First-principles data

crystal & symmetry & method & remark & heat of formation [eV per atom] \\
\hline
SrAl2Si2 & P-3m1 & SCAN & - & -0.3 \\
AlInGe & P6₃/mmc & PET-OMat-S (machine-learned potential) & doubtful: it relaxed to a cell whose proportions differ from the given one's by over 8% & 0.1 \\
Co3Ir & Pmm2 & DFT (r2SCAN) & doubtful: it includes the strain energy of another functional's geometry & 0.0 \\
Ta₂GeSn & P3m1 & DFT-PBEsol & - & 0.5 \\
ZnCu₃O₄ & Pmm2 & SevenNet-l3i5 (machine-learned potential) & - & -0.6 \\
BiLa₄Sb & Cmcm & SevenNet-l3i5 (machine-learned potential) & - & -0.8 \\
Ti₂ZrBa₃O₉ & P-3m1 & r2SCAN+rVV10 & doubtful: it includes the strain energy of another functional's geometry & -3.6 \\
WHfO₅ & Pmma & DFT-PBEsol & - & -2.7 \\
BaSrTi2O6 & P4/mmm & DFT-PBE & doubtful: it includes the strain energy of another functional's geometry & -3.1 \\
PbZnBiBr & P-6m2 & rev-vdW-DF2 & - & -0.3 \\
MnIn₂O₅ & Cmc2₁ & PBE+U & - & -1.8 \\
ZnAl & P4/mmm & DFT (LDA) & - & 0.1 \\
BiNb₆Sb & Pm-3 & PET-OMAD-S (machine-learned potential) & - & -0.2 \\
HfMoCN & P4/mmm & revPBE & doubtful: it includes the strain energy of another functional's geometry & -0.5 \\
GaTlSeTe & P4mm & DFT (LDA) & - & -0.1 \\
MgGeZnO₃ & P3m1 & DFT-PBE & - & -1.5 \\
AlInO₃ & I4/mcm & DFT-PBEsol & - & -2.2 \\
NbLuC₂ & R-3m & DFT-PBE & doubtful: it includes the strain energy of another functional's geometry & -0.6 \\
Ni2PdIn3 & Cmmm & DFT (r2SCAN) & - & -0.3 \\
PbMgS₂ & P4/mmm & WC & doubtful: it includes the strain energy of another functional's geometry & -0.9 \\
Nb₂TaCO₂ & Cm & AM05 & - & -1.3 \\
Ga₃In₅Se₆S₂ & P3m1 & PBE+D3(BJ) & - & -0.5 \\
In₇Au₄Sb & Amm2 & PET-OMAD-S (machine-learned potential) & - & -0.2 \\
B2 CoFe & - & DFT-PBE & doubtful: it includes the strain energy of another functional's geometry & 0.0 \\
Ru3Co & Imm2 & DFT-PBEsol & - & 0.1 \\
Cu2CrO4 & C2/c & DFT-PBEsol & doubtful: it relaxed to a cell whose proportions differ from the given one's by over 8% & -1.2 \\
CsGeBrCl2 & P4/mmm & PET-OMat-S (machine-learned potential) & - & -1.4 \\
Al₅BP₆ & Cm & PET-OMat-S (machine-learned potential) & - & -0.5 \\
GeSb₂SeTe₃ & Imm2 & TPSS & doubtful: it includes the strain energy of another functional's geometry & 0.0 \\
GaInTe₂ & I222 & DFT-PBEsol & - & -0.2 \\
Nb₂SrLiO₆ & Cmmm & LAK & doubtful: it includes the strain energy of another functional's geometry & -3.0 \\
NbHfPb₂O₆ & P4/mmm & DFT (r2SCAN) & doubtful: it includes the strain energy of another functional's geometry & -2.5 \\